- AuBa2N (R3m, No. 160): PET-OMAD-S (machine-learned potential) polycrystalline shear modulus in the Voigt-Reuss-Hill approximation 17.01 GPa, Young's modulus (Voigt–Reuss–Hill average) 44.76 GPa, C11 55.07 GPa, C12 31.82 GPa, C13 28.51 GPa, C33 79.56 GPa
- AuLa2 (Fm-3m, No. 225): SevenNet-0 (machine-learned potential) polycrystalline shear modulus in the Voigt-Reuss-Hill approximation 6.82 GPa, Young's modulus (Voigt–Reuss–Hill average) 19.47 GPa, C11 64.19 GPa, C12 34.85 GPa, C44 3.85 GPa, νH 0.427
- Ba2S2SrTe (Cm, No. 8): PET-OMat-S (machine-learned potential) polycrystalline shear modulus in the Voigt-Reuss-Hill approximation 21.14 GPa, Young's modulus (Voigt–Reuss–Hill average) 53.06 GPa, highest phonon frequency at q = 0 for the cell used in the calculation 209.5 1/cm, enthalpy of mixing ΔH_mix from the P-3m1 end members Ba2SrS3 and Ba2SrTe3 48.97 meV atom⁻¹, νH 0.255, longitudinal sound speed in the polycrystalline material 3.837 km s⁻¹
- AlVO4 (F-43m): LDA polycrystalline shear modulus in the Voigt-Reuss-Hill approximation 22.31 GPa, Young's modulus (Voigt–Reuss–Hill average) 62.36 GPa, C11 119.9 GPa, C12 92.33 GPa, C44 30.81 GPa